Calculations on trigonal ScZrSnC (P$\bar{3}$m1, no. 164) with r2SCAN+SOC yield an energy of formation of -0.9 eV/atom. Calculations on NaAcSbH (P-6m2) with DFT-r2SCAN yield a lowest optical phonon at the zone centre (negative if imaginary) of 68.95 cm⁻¹. Calculations on tetragonal ZrNbN$_{2}$ (P4/mmm, no. 123) (applied [110]–[001] shear of +3.38%) with DFT-r2SCAN yield a density of states within about 0.2 eV of the Fermi level of 0.444 states/eV per atom, a mean Fermi velocity of 8.292 10⁵ m/s, an energy relative to the unstrained cell of 4.233 meV/atom and a shear stress of 3.694 GPa. Calculations on monoclinic ordered MgBr$_{0.5}$I$_{1.5}$ (Pm, no. 6) ([010] axis strained uniaxially by -1.5%) with DFT (LDA) yield a volume of 30 Å³/atom. With DFT-PBEsol, we obtain for rhombohedral LaAgAu$_{3}$In (R3m, no. 160) (remark: doubtful: the cell and its end members may not have kept one structure) an energy of mixing from LaAg4In and LaAu4In in the F-43m structure of -20.10 meV/atom. With DFT (LDA), we obtain for tetragonal BeSnP$_{2}$ (I$\bar{4}$2d, no. 122) a calculated band gap of 0.8 eV. Calculations on trigonal BaV$_{2}$PdO$_{8}$ (P$\bar{3}$, no. 147) with DFT-PBEsol yield an elastic Debye temperature of 350.9 K. Calculations on orthorhombic ordered Ga$_{0.75}$Al$_{0.25}$P$_{0.25}$As$_{0.75}$ (Amm2, no. 38) with DFT-HSE06 yield a calculated smallest direct gap of 1.734 eV. With GAM, we obtain for chalcopyrite CdGeAs$_{2}$ ([110] axis strained uniaxially by -1.5%) a lowest optical phonon at the zone centre (negative if imaginary) of 46.92 cm⁻¹. Calculations on cubic TiS$_{2}$ (Fd$\bar{3}$m, no. 227) ((110) biaxial strain, ε$_{∥}$ = -2.25%, ε$_{⊥}$ = 0) with DFT-r2SCAN yield a lowest optical phonon at the zone centre (negative if imaginary) of 39.57 cm⁻¹. Calculations on TaIrCu2 (I4/mmm) with DFT-PBEsol (remark: without LO-TO splitting) yield a top optical phonon of 235 cm-1. With LAK, we obtain for CaCu2Ge2 (I4/mmm) a density of states within about 0.2 eV of the Fermi level of 0.307 states/eV per atom.